- AuCu2Zn (space group Pmmm), (110) facet, d_slab = 4.4 Å: HSE06 (remark: doubtful: it includes the strain energy of another functional's geometry) surface energy 0.94 J/m²
- InSnI3 (space group C2/m), (110) facet, d_slab = 17.2 Å: r²SCAN surface energy 0.11 J/m²
- RbCdIrCl6 (space group P312), (11-20) surface, 6.5 Å film: MACE-MPA-0+D3(BJ) (machine-learned potential) surface energy 0.39 J/m²
- La2PdGa (space group P4/mmm), (110) facet, d_slab = 5.1 Å: LDA (remark: doubtful: it includes the strain energy of another functional's geometry) surface energy 0.90 J/m²
- RhCo2Ni (space group P3m1), (11-20) facet, d_slab = 7.7 Å: r²SCAN (remark: doubtful: it includes the strain energy of another functional's geometry) surface energy 2.33 J/m²
- FeCoNi3 (space group I4mm), (110) facet, d_slab = 3.5 Å: PET-OMat-S (machine-learned potential) surface energy 2.38 J/m²
- RbKNaSb (space group F-43m), (110) facet, d_slab = 14.4 Å: HSE06 surface energy 0.23 J/m²
- YO2 (space group C2/m), (010) facet, d_slab = 3.7 Å: SevenNet-0 (machine-learned potential) surface energy 1.03 J/m²
- BaPd4Ge4 (space group I4/m), (001) surface, 7.2 Å film: WC (remark: doubtful: it includes the strain energy of another functional's geometry) surface energy 0.83 J/m²
- YBiV2O8 (space group I-4m2), (100) facet, d_slab = 7.2 Å: HSE06 surface energy 0.39 J/m²
- Ti3Cu2Al4 (space group C2/m), (010) surface, 8.5 Å film: HISS (remark: doubtful: it includes the strain energy of another functional's geometry) surface energy 1.89 J/m²
- TaMo7 (space group R-3m), (10-10) facet, d_slab = 5.1 Å: EAM (force field) surface energy 2.54 J/m²